1. KLaOsO6 (space group P312): DFT (r2SCAN) crystal density 4.84 g cm⁻³, E_compound − E_competing phases 119 meV/atom, cohesive energy 5.22 eV per atom
2. BaMnO2 (space group P3121, trigonal): DFT-PBE crystal density 5.48 g cm⁻³, E_compound − E_competing phases 35 meV/atom, cohesive energy 5.06 eV per atom
3. Rb2Hg5S6 (space group F222, orthorhombic): DFT (r2SCAN) atomic volume 30.8 Å³ per atom
4. InCl (space group Fm-3m), start: HSE06: GW (G₀W₀@HSE06) calculated electronic band gap 2.84 eV